First-principles data

We ran HSE06 on a (100) thin film of Al3Au3La (about 9 Å thick, orientation given in the ordered crystal's axes, with gallium in place of the outermost aluminum) and found that its mean density of states in a window of roughly ±0.2 eV centred on E_F is 0.345 states/eV per atom.

We ran PBEsol on Te substituting for Cl (site 2 of 3) in Cs5Nb2S4Cl9 [Immm] (1 in 18) and found that its computed max. energy gap near E_F is 1.149 eV and its computed gap between the highest occupied and lowest unoccupied levels is 0.251 eV.

When PtAgBi6 [R-3] is calculated with PBEsol, the mean density of states in a window of roughly ±0.2 eV centred on E_F is 0.465 states/eV per atom, the G_VRH is 17.12 GPa, the isotropic Young's modulus in the Voigt–Reuss–Hill (VRH) scheme is 46.94 GPa, the C11 is 92.69 GPa, the C12 is 59.19 GPa and the C13 is 50.42 GPa.

We ran r2SCAN on PbHgO3 [R-3, rhombohedral] and found that its formation energy is -0.7 eV/atom.

We ran r2SCAN on a (110)-oriented Pd2B surface [Pnnm, orthorhombic] (10.4 Å slab) and found that its E_vac − E_F is 4.4 eV.

When PtTiSr2O6 [I4/m, tetragonal] is calculated with HSE06, the computed max. energy gap near E_F is 2.588 eV and the computed gap between the highest occupied and lowest unoccupied levels is 2.588 eV.

When PZT 50/50 [Cm, monoclinic] is calculated with HSE06, the computed max. energy gap near E_F is 3.928 eV and the computed gap between the highest occupied and lowest unoccupied levels is 3.928 eV.

We ran PBEsol on a neutral Pt-site vacancy in Pt3CaB [P-31m, trigonal] (30-site supercell) and found that its mean density of states in a window of roughly ±0.4 eV centred on E_F is 0.328 states/eV per atom.